Calculated properties

r2SCAN+rVV10 gives the reaction AlCH3(g) + H* → AlH(CH3)* (insertion in a surface bond) at a surface N atom on H-covered InN(000-1) (H on three top atoms in four, 1.30 nm² cell) a length of the new Al-N bond in the product of 1.99 Å and a length of the new Al-H bond in the product of 1.62 Å.
r2SCAN+rVV10 gives the reaction N-AlH2(NEtMe2)* + NH3 → N-AlH(NH2)(NEtMe2)* + H2 (co-reactant's ligand exchange; following N-H* + AlH3(NEtMe2) → N-AlH2(NEtMe2)* + H2; the grafted Al is bonded to one N and two NH2 of the surface) on AlN(10-10) terminated by Al–NH2 and N–H groups (one per surface Al and N, respectively) (computational cell spanning 0.93 nm^2) (remark: a ligand had already left the adsorbed group, unlike in the equation; the reference surface relaxed to a lower form; the starting fragment isn't quite the equation's) a length of the new Al-N bond in the product of 1.85 Å.